Ca2IrInN (P4/mmm), Ge(In), 1 of 6 replaced | rev-vdW-DF2 | density of states within about 0.4 eV of the Fermi level: 0.480 states/eV per atom